DFT results

Task: estimate the r2SCAN+rVV10 result for antipolar orthorhombic (Pbca) HfO2 with Ca on 6.25% of the cation sites and compensating vacancies on 3.12% of the O sites (clamped to the polar phase's (001) plane at +2% biaxial strain, in its own lowest orientation, one quasi-random Hf30Ca2O62 cell).
Answer: average Bader charge of Ca 1.59 e, average Bader charge of Hf 2.72 e and average Bader charge of O -1.37 e